* amorphous SiO2 surface with OH at an areal density of 4.1 nm⁻², C atom (in C2H6NSi; bonded to 2 H, N and Si) of the adsorbed product of the step O-SiH(NMe2)2* → O-SiH(NMeCH2)* + HNMe2 (earlier: SiH(NMe2)3 binds at O-H and loses NMe2 as HNMe2), coverage 0.69 per nm²: PBEsol ΔSCF on r²SCAN+rVV10 geometries (remark: not checked against measurements; one small patch, and a learned potential made the glass; the surface is metastable, as it has a lower form; the product may have lower forms) C 1s binding energy shift with respect to C bound to 3 H and one N in gaseous tris(dimethylamino)silane -0.20 eV
* freestanding (100)-oriented antipolar Pbca HfO2 thin film with a thickness of 2 cation layers, indexed on a 10.0 × 5.2 × 5.0 Å cell, bare: HSE06 on r²SCAN+rVV10 geometries (remark: not checked against measurements; the k-mesh can miss a band edge) average ionization potential of the two surfaces 8.25 eV, χ (mean of both faces) 2.85 eV, theoretical bandgap (counting any surface states) 5.40 eV
* near-interfacial V_O in an amorphous HfO2/InGa3Zn2O8 bilayer, both layers amorphous, 2.0 Å into the amorphous HfO2 from interface 2, at a site bonded to 3 Hf: TASK (remark: one site in one model; one charge is only metastable; not converged with the cell's size; a lower structure may be missing; the same calculation in HSE06 missed its lab check) +2/+1 CTL referenced to the VBM of amorphous InGa3Zn2O8 3.37 eV
* solution equilibrium F^- + [Ti(H2O)6]^3+ <=> [TiF(H2O)5]^2+ + H2O with water as the solvent: PBE0-D3(BJ)/SMD//B3LYP-D4 with 12 explicit outer waters (remark: the same calculation in ωB97M-V/SMD missed its lab check; the method's mean absolute error on like measurements is 2.2 log units) log10 of the stability constant at 25 °C 8.5
* hexagonal wurtzite AlN containing yttrium on 25% of cation sites, arranged as whole columns along [0001], stress-free, Al36Y12N48 cell: HSE06 hybrid DFT (remark: not checked against measurements) lattice constant a 3.286 Å, c 5.101 Å
* 3C-GaP, gallium–phosphorus divacancy (V_Ga–V_P), charge -3, spin 1/2, about Cs symmetry, nucleus: P with 4 Ga at 2.36 to 2.37 Å, 6.03 Å from the atom with the most spin, mean of 2 alike: r²SCAN on HSE06 geometries net spin within the atom's Voronoi cell 0.018 electrons
* IrAl (space group Pm-3m), free-standing 1.33 nm diameter [111] nanowire, 54 atoms per repeat, as Al27Ir27: PBEsol on rescaled r²SCAN geometries (remark: this method missed its lab check on elements' work functions) work function Φ 5.01 eV
* CuAu-type InMg: r2SCAN meta-GGA a 3.220 Å, lattice constant c 4.376 Å [expt.: a = 4.58 Å (L1_0, face-centred tetragonal cell)]
* C at the Cu(111)/β-Si3N4(0001) coincidence interface, one solute atom per 0.50 nm², matched at 9:1 surface cells, rotated by 0°, Si3N4 strained by -0.3% and -0.3%: DFT (PBEsol) (remark: the same calculation in r2SCAN missed its lab check; an idealized interface, with no sites tried inside the Si3N4; the conductor would break within itself first; the fracture surfaces are metastable; includes a transfer of charge that parted faces wouldn't have) free-surface minus interface segregation energy per solute atom (Rice-Wang, negative = embrittling), with the solute on the Si3N4 fracture surface -0.22 eV
* TiN(001)/a-HfO2/TiN(001) stack with 5.2 extra O atoms per nm², O atom (bonded to 1 Ti at 1.96 Å and 2 Hf at 2.09 to 2.24 Å; 2.3 Å from the defect's centre; 2.1 Å into the amorphous HfO2 from the electrode's outer plane) at an O vacancy (2.1 Å into the amorphous HfO2 from the electrode's outer plane) in a stack: r2SCAN meta-GGA (remark: one small model of the interface; the stack has a lower, rebuilt form) ground-state atoms-in-molecules (AIM) charge on O -1.32 e, number of electrons gained by the core-ionized atom in bands within ~1 eV of E_F 0.00
* Cu2O(100) with 5.6 bridging OH per nm² (a model of copper's native oxide), reaction RuO4 → RuO3* + O*, 1.43 nm² cell, gas at 10 Pa: transition-state theory on rev-vdW-DF2//r²SCAN+rVV10 (remark: this method missed its lab check on sticking probabilities; a lower path may exist; a spin crossing wasn't calculated; a structure isn't fully relaxed; an electron probably moves on adsorption; its electronic state is in doubt; with estimated vibrations) log10 of the rate constant from the adsorbed state in s⁻¹ at 250 °C 2.1
* gas-phase reaction [Sr(OEt)2]2 → 2 Sr(OEt)2: PBE0-D3(BJ) (remark: not checked against measurements) dissociation enthalpy ΔH at 298 K 234.7 kJ/mol, reaction entropy at 298 K and 1 bar 207 J/(mol K)